First-principles data

Task: estimate the r2SCAN+rVV10 result for the reaction SbH3(g) → SbH2* + H* (dissociative adsorption) at neighbouring atoms of two dimers in one row (bare Ge and bare Ge) on clean Ge(001)-2×1 (2.56 nm² cell).
Answer: length of the newly formed Sb-Ge bond in the product 2.65 Å and length of the newly formed H-Ge bond in the product 1.54 Å